Hole transport in AgZnInTe3 (Cm, monoclinic) was studied in r²SCAN+SOC (remark: The undoped crystal's own electrons and holes change the coefficient by 10 μV/K or more up to 10¹⁸ per cm³ at 600 K and up to 10¹⁹ at 900 K, and the second set's often at heavier doping and lower temperature too. Those values hang on the gap, and on giving electrons and holes the same relaxation time. r2SCAN usually makes a gap too narrow. HSE06 gives these bands a gap of 0.87 eV), where its thermopower at 900 K for a doping level of 1e+18 cm⁻³ equals 1 μV K⁻¹, its thermopower at 900 K for a doping level of 1e+19 cm⁻³ equals 386 μV K⁻¹, its thermopower at 900 K for a doping level of 1e+20 cm⁻³ equals 230 μV K⁻¹ and its thermopower at 900 K for a doping level of 1e+21 cm⁻³ equals 77 μV K⁻¹.